Benchmark for NaOCN (R3m)

Density. Calculations give 1.81 g/cm³ with GGA-PBE, 1.99 g/cm³ with r²SCAN+rVV10, 1.862 g/cm³ with HSE, 1.98 g/cm³ with HSE06+D3, 1.87 g/cm³ with PBE0, 1.92 g/cm³ with optB86b-vdW, 1.94 g/cm³ with r²SCAN, 1.91 g/cm³ with rev-vdW-DF2, 2.086 g/cm³ with LDA and 1.902 g/cm³ with GGA-PBEsol. Experiment gives 1.937 g/cm³ (F5_1 type).